Computed values

* MnVO4 [Cm]: r2SCAN+U formation energy -2.17 eV/atom
* AuInGa3 [P21/m]: r2SCAN formation energy -0.05 eV/atom
* Ag4Cl6F [C2, #5]: r2SCAN+rVV10 formation energy -0.66 eV/atom
* IrHF6 [C2/m, #12]: r2SCAN+rVV10 formation energy -1.61 eV/atom
* radium europium zirconium oxide RaEuZr2O6 [P4/mmm, #123]: r2SCAN formation energy -3.50 eV/atom
* C4H9Li2MoNO9 [C2/m, #12]: r2SCAN+U+rVV10 formation energy -1.15 eV/atom
* Tl2SrSnCl6 [R3]: r2SCAN+rVV10 formation energy -1.68 eV/atom
* LiCuZrSeS2 [Cmcm]: r2SCAN formation energy -1.31 eV/atom
* cesium copper mercury bromide Cs2CuHgBr5 [Cmc2_1, #36]: r2SCAN+rVV10 formation energy -1.16 eV/atom
* intermetallic Ba2Pd3In6 [P-62m, #189]: r2SCAN formation energy -0.58 eV/atom
* La10Sb3Te3 [P-62m]: r2SCAN+rVV10 formation energy -1.28 eV/atom
* CdTe [P42/mnm]: r2SCAN+rVV10 formation energy -0.46 eV/atom [experimental value: CdTe (F-43m): formation enthalpy -92.5 kJ/mol (single crystal, 298 K)]
* strontium chromium oxide Sr2CrO4 [P2_1/c, #14]: r2SCAN+U formation energy -2.80 eV/atom
* lithium neptunium beryllium hydride LiNpBe2H8 [P-3m1, #164]: r2SCAN formation energy -0.34 eV/atom
* lanthanum iridium telluride La6IrTe5 [C2/m, #12]: r2SCAN+rVV10 formation energy -1.69 eV/atom
* PdNpBr6 [C2/m]: r2SCAN+rVV10 formation energy -1.13 eV/atom
* intermetallic HfAg3Zn12 [P4/mmm, #123]: r2SCAN formation energy -0.06 eV/atom
* thallium terbium erbium selenide Tl2TbErSe4 [P2/m, #10]: r2SCAN+rVV10 formation energy -1.60 eV/atom
* NbRb2I5Cl [I4mm, #107]: r2SCAN+rVV10 formation energy -1.25 eV/atom
* intermetallic Ni4Rh [I4/m, #87]: r2SCAN formation energy 0.00 eV/atom
* ruthenium silicide RuSi [P2_1/c, #14]: r2SCAN formation energy -0.58 eV/atom [experimental value: RuSi (phase not stated): formation enthalpy -84.5 kJ/mol (298 K)]
* intermetallic ZrCoRuIn [F-43m, #216]: r2SCAN formation energy -0.35 eV/atom
* Sc10B2Br15 [P-1, #2]: r2SCAN formation energy -1.66 eV/atom
* RbTiO5As [Pna2_1, #33]: r2SCAN formation energy -2.35 eV/atom
* barium yttrium molybdenum oxide Ba3YMo2O9 [C2/m, #12]: r2SCAN+U formation energy -2.90 eV/atom
* Ca2Cu2Sn [C2/c]: r2SCAN formation energy -0.39 eV/atom
* C11H16Cl2CuN4 [P-1, #2]: r2SCAN+rVV10 formation energy -0.17 eV/atom
* barium indium silicide Ba4InSi [P-1, #2]: r2SCAN formation energy -0.41 eV/atom
* TmCo3B2 [P6/mmm]: r2SCAN formation energy -0.46 eV/atom
* Ta2BP [P6_3/mmc, #194]: r2SCAN formation energy -0.93 eV/atom
* K2Y2HfSe6 [C2/m]: r2SCAN+rVV10 formation energy -1.91 eV/atom
* Na8As2Te [Immm]: r2SCAN+rVV10 formation energy -0.68 eV/atom